{"formula": "Ta4AlC3", "sg": "P63/mmc", "case": "Pb substituting for Al, 12.5% Pb", "xc": "r2SCAN", "average DOS within approximately ±0.4 eV of the Fermi level [states/eV per atom]": 0.317}
{"formula": "tetragonal CaMgGa3", "sg": "I-4m2", "case": "(100) surface plane, 6.3 Å film", "xc": "AM05", "remark": "doubtful: the cells may differ in a second way, such as a distortion that only some of them made, so their differences needn't come from the stated change", "average DOS within approximately ±0.2 eV of the Fermi level [states/eV per atom]": 0.675}
{"formula": "PtN2", "sg": "Pa-3", "case": "Br substituting for Pt, 1 in 8", "xc": "r2SCAN-L", "remark": "doubtful: it includes the strain energy of another functional's geometry", "substitutional energy [eV]": 5.9}
{"formula": "CuHg2BSe3S", "sg": "P1", "xc": "PBEsol", "ΔE_mix vs. I-4 CuHg2BS4 and I-4 CuHg2BSe4 [meV atom⁻¹]": 0.052}